- RhBe16Sn15As32 in P2: r2SCAN meta-GGA magnetic moment 0.0 μB/atom
- Y3MgN2 in P63/mmc: r2SCAN meta-GGA magnetic moment 0.0 μB/atom
- Li2ZnGeTe4 in I-4, No. 82: r2SCAN meta-GGA magnetic moment 0.0 μB/atom
- chrysoberyl-type BeCr2O4: r2SCAN meta-GGA magnetic moment 0.0 μB/atom
- Na6PdSi2 in R-3m, No. 166: r2SCAN meta-GGA magnetic moment 0.0 μB/atom
- PtVO4 in I41md, No. 109: r2SCAN meta-GGA magnetic moment 0.0 μB/atom
- LiSr2Ge3 in Pnnm, No. 58: r2SCAN meta-GGA magnetic moment 0.0 μB/atom
- La3AgSnSe7 in P63, No. 173: r2SCAN+rVV10 magnetic moment 0.0 μB/atom
- BaNb2O6 in Pmma, No. 51: r2SCAN meta-GGA magnetic moment 0.0 μB/atom
- Ag2CdSnTe4 in I-42m, No. 121: HSE06 hybrid DFT magnetic moment 0.0 μB/atom
- Ag3AuTe2 in I4132: r2SCAN meta-GGA magnetic moment 0.0 μB/atom
- Zr10AlSb6 in P-31m, No. 162: r2SCAN meta-GGA magnetic moment 0.0 μB/atom